Al2Cu (I4/mcm), interstitial phosphorus (P_i) diffusion, along the slowest direction, in the (001) plane by r²SCAN+rVV10 + harmonic transition-state theory on rescaled r²SCAN geometries and vibrations (remark: not checked against measurements; most of the impurity would be trapped at vacancies, so a measured diffusivity would be lower) → log10 of the diffusivity in m²/s (100 °C) -26.3, log10 of the diffusivity in m²/s (400 °C) -17.2, log10 of the diffusivity in m²/s (800 °C) -13.0, activation energy of diffusion (Arrhenius slope at 400 °C) 1.51 eV, log10 of the diffusion prefactor D0 in m²/s (400 °C) -5.9